ordered Cd0.5Hg0.5Te [P3m1], at 1 GPa
functional: PW91
lowest optical phonon at the zone centre (negative if imaginary): 20.62 cm⁻¹

VS2, sheet, +3% biaxial strain in its plane
functional: DFT-r2SCAN
lowest optical phonon at the zone centre (negative if imaginary): 189.6 cm⁻¹

P [Cmce]
functional: DFT (LDA)
lowest optical phonon at the zone centre (negative if imaginary): 83.20 cm⁻¹

Ge2SSe, sheet, +2% biaxial strain in its plane
functional: DFT-r2SCAN
remark: doubtful: it relaxed to a cell whose proportions differ from the given one's by over 8%
lowest optical phonon at the zone centre (negative if imaginary): 37.61 cm⁻¹